Crystal, Symmetry, Theory, Remark, Result
"WSi₂(001) on top of MgO(100), fit 2", -, r²SCAN+rVV10 with HSE06 band edges, this method failed a lab check: a barrier's change between two metals on one substrate, n-type SBH 3.57 eV; p-type SBH 3.12 eV
hexagonal MoTe₂(0001) covered by ZrGeO₄(112), -, r²SCAN+rVV10, -, interfacial work of separation 0.440 J m⁻²; smallest cross-interface atomic separation 3.06 Å; interfacial dipole 0.368 eV
"LaBi(100) on top of Li₃Sb(100), fit 3", -, r²SCAN+rVV10 with HSE06 band edges, this method failed a lab check: a barrier's change between two metals on one substrate, n-type SBH 1.11 eV; p-type SBH -0.0812 eV
GaP(110) covered by Ta₂C(01-11), -, r²SCAN+rVV10, this method failed a lab check: work of separation, interfacial work of separation 2.09 J m⁻²
CaO(100) covered by CuAu₃(110), -, r²SCAN+rVV10, -, smallest cross-interface atomic separation 1.96 Å; interfacial dipole 2.24 eV
Hf2ZrO3, P-62m, r2SCAN, -, B_0 218 GPa
InN(10-10) covered by Ni₃N(10-11), -, r²SCAN+rVV10, this method failed a lab check: work of separation, interfacial work of separation 2.90 J m⁻²
"CaMg₂N₂(10-11) covered by La₂O₂S(0001), fit 3", -, r²SCAN+rVV10, -, interfacial work of separation 0.986 J m⁻²; smallest cross-interface atomic separation 1.97 Å; interfacial dipole -0.0265 eV
TaO₂(110) on top of AlN(11-20), -, r²SCAN+rVV10 with HSE06 band edges, this method failed a lab check: a barrier's change between two metals on one substrate, n-type SBH 2.25 eV; p-type SBH 3.40 eV
Co(0001) on Y2O3(110) (bixbyite structure), -, r²SCAN+rVV10, this method failed a lab check: a work of adhesion's change between two substrates, interfacial work of separation 1.30 J m⁻²; work of adhesion (capped at twice the metal surface energy) 1.30 J m⁻²; Young–Dupré contact angle 119 °
PbClF(001) on top of CdTe(100), -, r²SCAN+rVV10 with HSE06 band edges, -, valence-band edge of PbClF above that of CdTe -2.94 eV; conduction-band edge of PbClF above that of CdTe 0.0590 eV
KErS₂(10-14) covered by LaOCl(001), -, r²SCAN+rVV10, -, interfacial work of separation 0.653 J m⁻²; smallest cross-interface atomic separation 2.72 Å; interfacial dipole 0.804 eV